DFT results

1. α-quartz silica (P3_221, trigonal), phosphorus substitutional on silicon adjacent to the oxygen self-interstitial, ground-state configuration in each charge state: r²SCAN (remark: not checked against measurements) trap level E_t − E_v (0/+1) 1.75 eV, pressure coefficient of ε(+1/0) − E_V 0 meV/GPa, shift per unit pressure of the (+1/0) trap depth measured from the conduction band edge, E_C − E_T 93 meV/GPa